1. one Se atom on free-standing monolayer h-BN with a four-atom hole (one N and its three neighbours) whose 6 rim atoms are replaced by O: HSE06-D3(BJ) on r²SCAN+rVV10 geometries (remark: r2SCAN+rVV10 missed the one such barrier measured; the atom probably desorbs more easily than it passes; partly strain, at r2SCAN+rVV10's lattice constant) through-sheet diffusion barrier measured from the landing position 1.41 eV